Simulation summary

diamond-cubic Ge (Fd-3m), interstitial Zn, neutral by HSE06 (remark: from a small supercell, whose images affect the defect strongly) -> Zn–Ge interatomic distance (4 closest Ge neighbours) 2.57 Å, force constant k of the Zn–Ge stretch (4 nearest Ge atoms) 3.4 eV/Å², 5th to 10th shortest Zn–Ge interatomic distance 2.87 Å, bond-stretching force constant k between Zn and its 5th through 10th closest Ge atoms 1.5 eV/Å²
zinc-blende GeSi (F-43m), Zn on Si's site, ordered model, charge -2 by HSE06 -> Zn–Ge interatomic distance (4 closest Ge neighbours) 2.38 Å, force constant k of the Zn–Ge stretch (4 nearest Ge atoms) 6.5 eV/Å²